First-principles data

FePd3Cu2 (P4/mmm) by r2SCAN -> average QTAIM charge of Fe 0.78 e, average QTAIM charge of Pd -0.40 e, average QTAIM charge of Cu 0.21 e
ordered Hf0.5Ti0.5Pt (Amm2) by r2SCAN -> average QTAIM charge of Hf 1.84 e, average QTAIM charge of Ti 1.59 e, average QTAIM charge of Pt -1.71 e
La3NiAl (P42/mnm) by r2SCAN -> average QTAIM charge of La 0.71 e, average QTAIM charge of Ni -1.21 e, average QTAIM charge of Al -0.92 e
YSc2O4 (Cmcm) by r2SCAN -> average QTAIM charge of Y 2.08 e, average QTAIM charge of Sc 1.89 e, average QTAIM charge of O -1.47 e